At the r2SCAN0 level, a neutral Zn vacancy in spinel Mn2ZnO4 (28 atoms per supercell) (remark: not the ground state) shows a total magnetization of the cell of 26 Bohr magnetons and a maximum local spin moment of 3.817 Bohr magnetons.
According to GGA-PBE, Ca2PbSnO6 in C2/m has a cell volume per atom of 13.8 Å³/atom.
At the GGA-PBEsol level, the (010) surface of TiPtNiAl3 in Amm2 (5.8 Å film) shows a ⟨d_NN⟩ of 2.582 Å, a film thickness measured between the outermost atomic centers of 4.147 Å and a minimum atomic pair distance r_min of 2.459 Å.
At the DFT-LDA level, the (110) surface plane of TiHfGe2Si2 in #22 (8.6-Å-thick slab) shows an electronic DOS in a window of about ±0.2 eV centered on the Fermi energy of 0.623 states/eV per atom.
At the rigid-ion Morse (force field) level, GeTi3O8 in R3m shows a cell volume per atom of 22.6 Å³/atom.
According to GGA-PBE, a neutral W vacancy (6-fold site) in W3ZrHf2N6 in #174 (36 atoms per supercell) has an electronic DOS in a window of about ±0.4 eV centered on the Fermi energy of 0.173 states/eV per atom.
According to DFT-LDA, a sheet of Janus PtSSe in P3m1 (2 layers) (remark: doubtful) has a conduction band minimum below the vacuum level of 5.57 eV.
According to GFN1-xTB (tight binding), SnGeSi14 in R3 has a cell volume per atom of 20.5 Å³/atom.
According to DFT-LDA, PdS2 in #61 (remark: doubtful) has an electronic DOS in a window of about ±0.4 eV centered on the Fermi energy of 0.222 states/eV per atom.
According to r2SCAN meta-GGA, neutral Ni on the Mn site in NiFeMn in #107 (relative to the pure elements, supercell of 54 atoms) (remark: doubtful: it includes the strain energy of another functional's geometry) has a defect formation energy of -0.57 eV.
According to PET-OMat-S+D3(BJ) (machine-learned potential), an isolated sheet of Ga2TeSe in #160 (3-layer stack) has a cleaving energy of 0.32 J/m².
According to GGA-PBE, the (10-10) surface plane of 2H-AlP (10.0-Å-thick slab) has a calculated direct band gap of 1.952 eV. Experimentally, bulk AlP (zincblende, F-43m) has a smallest direct gap of 3.62 eV (300 K, excitonic gap, photoluminescence).